- Ni3Ga7 in Im-3m: HSE06 electronic DOS in a window of about ±0.4 eV centered on the Fermi energy 0.191 states/eV per atom
- hcp Ru in P63/mmc, substitutional gallium (Ga(Ru)), 1 in 36: r2SCAN+D3(BJ) electronic DOS in a window of about ±0.4 eV centered on the Fermi energy 0.794 states/eV per atom